{"compound": "RuZrLiSb", "space_group": "No. 216", "method": "DFT-LDA", "cell volume per atom [Å^3/atom]": 16}
{"compound": "In2HgSeTe3", "space_group": "No. 1", "method": "hybrid DFT (HSE06)", "cell volume per atom [Å^3/atom]": 35}